DFT results

compound & space group & system & theory & result & experiment \\
\hline
hexagonal O$_{2}$Sc$_{3}$Sn & P6$_{3}$/mmc & - & DFT-LDA & density of states within about 0.4 eV of the Fermi level 0.485 states/eV per atom & - \\
tetragonal rutile O$_{2}$Sn & - & - & AM05 & calculated smallest direct gap 0.922 eV & band gap = 3.7 eV (n-type) \\
cubic C$_{3}$CsMnN$_{3}$ & Fm$\bar{3}$m & uniaxial strain ∥ [111]: -2.25%, transverse dimensions constant & WC & magnetic moment 0.12 μB/atom & - \\
orthorhombic CuF$_{8}$Mn$_{2}$Sr & Cmmm & - & DFT (PBEsol) & magnetic moment 0.75 μB/atom & - \\
cubic Ba$_{2}$O$_{6}$SnTi & Fm$\bar{3}$m & -0.75% equibiaxial strain in (001) & WC & calculated smallest direct gap 3.130 eV & - \\
trigonal CsF$_{6}$KS & P312 & - & SevenNet-l3i5 (machine-learned potential) & volume 22.5 Å³/atom & - \\
rhombohedral Al$_{2}$BCZr$_{6}$ & R$\bar{3}$m & - & DFT (r2SCAN) & density of states within about 0.4 eV of the Fermi level 0.457 states/eV per atom & - \\
TiNiSn & F-43m & on the lattice of ZrNiSn & hybrid DFT (HSE06) & magnetic moment 0.00 μB/atom & - \\